First-principles data

RPBE ΔSCF on r2SCAN+rVV10 geometries run on bare Ag(111) surface, N atom (in H3N2; bonded to 2 H and N, and to Ag of the surface) of the adsorbed product of the step N2H4 → NHNH2* + H* (N2H4 dissociates at a bond to H), adsorbate coverage of 0.87 per nm² (remark: not checked against measurements; the product may have lower forms) finished: vacuum-referenced N 1s binding-energy shift (work function of the adsorbate-free surface added) vs. gas-phase N₂H₄ (N bonded to 2 H and N) = -1.80 eV
r²SCAN run on amorphous Ga-Zn-O with Ga:Zn = 1:1, Zn atom (neighbours O at 1.91, 1.92, 1.99 and 2.13 Å; nearest metal Zn at 2.77 Å; 3.87 Å from the defect) at an O vacancy (charge +2; the missing O was bonded to 3 Ga; nearest metals Ga at 1.8 Å, Ga at 2.2 Å, Ga at 2.5 Å, Zn at 2.9 Å and Zn at 3.8 Å) (remark: not checked against measurements; a learned potential made the glass; includes a lasting rearrangement of the glass; without the cell's charged background, about 0.2 eV higher per unit of positive charge; with the core hole its sign may differ) finished: initial-state Zn 1s core-level shift (CLS) from the mean Zn binding energy in the defect-free film = 0.31 eV, initial-state ΔBE(Zn 1s) vs. the same atom without the defect = 0.42 eV
RPBE on r2SCAN geometries run on excess V atom in non-crystalline W₃₆Si₁₄N₅₀, largest interstitial voids as initial sites, relaxed, arithmetic mean over sites (remark: not checked against measurements; a learned potential made the glass; the glass settled further at some sites) finished: solution energy relative to bulk V = -0.39 eV
r2SCAN molecular dynamics run on initially clean Al(111) with 7.3 Cl atoms added per nm², recoil ejection of AlCl2 from the surface, single trajectory, 6.847 eV kick to the whole AlCl₂ group along the outward normal (2 Al-Cl surface bonds, Al 2.07 Å below the topmost atom), 0.83 nm² cell at 0 K, fragment taken as the kicked atoms with the ligands they carried, less any lost on the way (remark: the fragment may still share charge with the slab where its flight was stopped) finished: greatest force pulling the departing fragment back = 3.46 eV/Å, rise of the departing fragment at the greatest force = 1.84 Å
HSE06-D3(BJ)//r2SCAN+rVV10 run on (100) LiF surface, reaction Li(acnac)* → Li vacancy + Li(acnac)(g) (acnac = 4-iminopent-2-en-2-olate) at a top Li atom (originally bonded to 5 F), in-plane supercell area: 1.18 nm2 (remark: not checked against measurements) finished: desorption energy (E_des) of the etch product = 2.66 eV
HSE06-D3(BJ) on r2SCAN+rVV10 geometries run on a bilayer of HfSSe (Se-Hf-S from the bottom) on GaSe in AbbA CaB stacking, sites lettered from the bottom, anions in capitals, strained to a common lattice (remark: not checked against measurements; sensitive to the layer spacing, which this method didn't relax) finished: stacking energy relative to AbbA BcA = 14.19 meV per unit cell
r2SCAN on r2SCAN+rVV10 geometries run on amorphous TiSi2O6, reaction Si-O + H2O → Si-OH + H-O of one molecule with one Si-O bond, at one 1.61 Å bond picked as typical, with the attacked Si bonded to 4 O, and the leaving O to 1 Si and 1 Ti at an angle of 139° to the bond (remark: barely checked against measurements; a learned potential made the glass; other bonds change too; probably about 0.2 eV too low, to judge by coupled cluster on molecules; the search is unsure in glasses with a metal; the attacked bond doesn't fully break; a higher saddle may lie on the way) finished: transition-state energy above the molecule's lowest state beside the bond = 1.38 eV
PBEsol on r2SCAN geometries run on TaB2 (P6/mmm), Sb migration by the vacancy mechanism, on Ta's site, paired with a vacancy of Ta (remark: not checked against measurements) finished: impurity–vacancy binding energy (positive if attractive) = 0.40 eV
DD-r2SCAN run on rutile (titanium dioxide), interstitial H (Hᵢ), total magnetic moment 0 μB for q = +1 and 1 μB for q = 0 (remark: depends on the cell's size) finished: mass-weighted atomic displacement between the relaxed +1 and 0 charge states = 2.32 amu^½ Å, largest atomic displacement between the +1 and 0 charge states = 0.12 Å
r2SCAN + T-matrix run on m-hafnium oxide, Hf-site Nb (NbHf), q = +1 (remark: not checked against measurements; the defect's scattering is probably a little low; a charged defect's resonance can depend on the cell's size; the host's anharmonic force constants fit less well than usual) finished: lowest phonon resonance frequency (sharp or broad resonance) in the scattering phase shifts = 6.4 THz
r²SCAN run on amorphous In-Ga-O with In:Ga = 1:1, In atom (bonded to 5 O at 2.07 to 2.32 Å), quenched sample no. 6, free of defects (remark: such values missed their lab check, which had only other elements; a learned potential made the glass) finished: ¹¹⁵In quadrupole coupling C_Q (eQV_zz/h) = 278 MHz, EFG asymmetry parameter η = 0.83
RPBE run on Mn diffusion along the Σ7 (111) twist grain boundary in fcc Cu (remark: the same calculation in r2SCAN missed its lab check) finished: [3-2-1] diffusion activation energy, migration plus any defect formation = 1.24 eV, [14-5] diffusion activation energy, migration plus any defect formation = 1.24 eV, activation energy difference relative to bulk diffusion, along the easiest direction = -0.41 eV, ΔQ + E_seg for the direction of lowest activation energy, with ΔQ = Qgb − Q_bulk = -0.43 eV
r2SCAN molecular dynamics run on clean MgO(100), one impact of a neutral 25 eV Ar atom, incident along the normal, aimed at a point 0.1 Å from the highest Mg atom, on a line that passes 0.10 Å from Mg at the top and 0.09 Å from O 2.1 Å below the top, slab at 0 K, at the moment of the greatest force on the projectile (remark: the total energy wasn't well conserved; one trajectory, not a mean) finished: projectile KE = 9.70 eV
B3LYP-D4/C-PCM run on first transition state in the aqueous cleavage of the Si-Ge bond of SiH-Ge at a corner of a ten-atom cage cut from silicon and capped with H, as on a (111) face, with Si elsewhere (a cluster model of SiGe) by HF2⁻, 3 further explicit waters, etchant at 1 mol/L, associative path; at this point: Si-F forms finished: internuclear distance of the scissile Si–Ge bond to the leaving group = 2.493 Å, imag. freq. (abs. value) = 93 1/cm, bond-forming Si–F distance = 2.126 Å, angle of the bond being formed to the leaving-group bond = 175 degrees
r2SCAN on r2SCAN+rVV10 geometries run on bare Mo(110) surface, C atom (bonded to 3 H and C; C-C 1.51 Å) of intact adsorbed Ru(EtCp)2, adsorbate coverage of 0.89 per nm² (remark: partly dissociated, with a bond stretched by over 18%) finished: initial-state Bader charge of C (no core hole) = 0.01 e, q_Bader(C) with the core hole (hole charge included) = -1.10 e, screening electrons gained by the adsorbate with the core hole (Bader count, which overstates charge transfer) = 0.62
r²SCAN run on Ni₃Si (trinickel silicide) (Pm-3m, No. 221), Cl hopping between interstitial positions (remark: not checked against measurements; the small cell strains the interstitial, raising its energy; the small cell strains the saddle, raising its energy; reaching this path from the most stable site may cost more) finished: classical energy barrier to three-dimensional migration (no ZPE) = 0.15 eV, 3D migration energy barrier Em with zero-point correction = 0.12 eV